DFT results

- Co6Ni2Si3Ge (Pm): DFT-r2SCAN mean nearest-neighbour (NN) distance of germanium for a coordination number of 10 2.436 Å, mean nearest-neighbour (NN) distance of silicon for a coordination number of 10 2.404 Å